{"formula": "reaction MoHCp(CO)3* → MoCp(CO)3* + H* on Mo(110) precovered with 1.7 (Cp) per nm²", "case": "1.75 nm² of surface per periodic cell", "xc": "rev-vdW-DF2", "breaking Mo-H bond distance at the TS [angstrom]": 2.04, "imaginary frequency of the transition state (magnitude, rigid slab) [cm^-1]": 215, "total net Bader charge of the adsorbed species in the TS geometry [e]": -2.98, "E_ZPE(TS) − E_ZPE(IS) [eV]": -0.03}